First-principles data

uncoated AlN(10$\bar{1}$0) substrate, ordered monolayer of the thiol C12H23F3S (R-SH → RS* + H*, R = 12,12,12-trifluorododecyl, H* on a surface anion)
functional: r²SCAN+rVV10 on rev-vdW-DF2 geometries
remark: not checked against measurements; a small difference, which magnifies errors
reaction energy per additional molecule as coverage goes from 2.59 to 3.24 nm⁻² (negative if favourable): -4.2 eV
reaction energy per additional molecule as coverage goes from 3.24 to 4.32 nm⁻² (negative if favourable): -4.1 eV

surface-hydroxylated alpha-Al$_{2}$O$_{3}$(0001) with bridged OH groups at an areal density of 15.3 nm⁻², ordered monolayer of the aminosilane C10H12F5NSi (O-H* + R-SiMe2(NMe2) → O-SiMe2R* + HNMe2, R = pentafluorophenyl)
functional: rev-vdW-DF2
remark: not checked against measurements; a small difference, which magnifies errors
reaction energy per additional molecule as coverage goes from 2.04 to 2.56 nm⁻² (negative if favourable): 1.0 eV

bare rutile GeO$_{2}$(110), ordered monolayer of the amine C18H39N (R-NH2 → RNH2*, R = octadecyl)
functional: optB88-vdW on rev-vdW-DF2 geometries
remark: not checked against measurements; sensitive to the slab's thickness; a small difference, which magnifies errors; at one density or more, not every molecule is bonded to the surface
reaction energy per additional molecule as coverage goes from 3.74 to 4.20 nm⁻² (negative if favourable): -2.4 eV

(110) face of bare copper, ordered monolayer of the thiol C8H18S (R-SH → RS* + ½ H2, R = octyl)
functional: r²SCAN+rVV10 on rev-vdW-DF2 geometries
remark: not checked against measurements; without the metal adatoms that real thiolates bind; a thicker slab binds a little more weakly; a small difference, which magnifies errors
reaction energy per additional molecule as coverage goes from 3.72 to 4.46 nm⁻² (negative if favourable): -2.6 eV
reaction energy per additional molecule as coverage goes from 4.46 to 5.58 nm⁻² (negative if favourable): -2.3 eV

(111) face of bare rhodium, ordered monolayer of the carboxylic acid C7H5F9O2 (R-COOH → RCOO* + ½ H2, R = 1H,1H,2H,2H-perfluorohexyl)
functional: rev-vdW-DF2
remark: not checked against measurements; a small difference, which magnifies errors
reaction energy per additional molecule as coverage goes from 2.30 to 2.68 nm⁻² (negative if favourable): -1.5 eV
reaction energy per additional molecule as coverage goes from 2.68 to 3.22 nm⁻² (negative if favourable): -1.2 eV

bare WC(0001), ending in W, ordered monolayer of the thiol C10H5F17S (R-SH → RS* + ½ H2, R = 1H,1H,2H,2H-perfluorodecyl)
functional: optB88-vdW on rev-vdW-DF2 geometries
remark: not checked against measurements; a small difference, which magnifies errors
reaction energy per additional molecule as coverage goes from 2.28 to 2.73 nm⁻² (negative if favourable): -3.7 eV
reaction energy per additional molecule as coverage goes from 2.73 to 3.42 nm⁻² (negative if favourable): -3.3 eV

(111) face of bare silver, ordered monolayer of the phosphonic acid C12H24F3O3P (R-PO(OH)2 → RPO3H* + ½ H2, R = 12,12,12-trifluorododecyl)
functional: rev-vdW-DF2
remark: not checked against measurements; a small difference, which magnifies errors
reaction energy per additional molecule as coverage goes from 3.47 to 3.97 nm⁻² (negative if favourable): -2.6 eV
reaction energy per additional molecule as coverage goes from 3.97 to 4.63 nm⁻² (negative if favourable): -1.5 eV